* 180° polarization domain wall on (31-40) in wurtzite-structure BN, array of kinks spaced 3.5 cells apart on an IDB*, wall moves as the kinks move, -4% equibiaxial strain in the (0001) plane: HSE06 on r²SCAN+rVV10 geometries (remark: not checked against measurements; the path didn't fully converge) areal energy barrier for rigid domain-wall motion by one step 540.0 mJ/m²
* (110) 180° DW in the tetragonal phase of KNbO$_3$, equibiaxial strain of -1% transverse to the polar axis: r²SCAN (remark: not checked against measurements; the path didn't fully converge) areal energy barrier for rigid domain-wall motion by one step 95.5 mJ/m²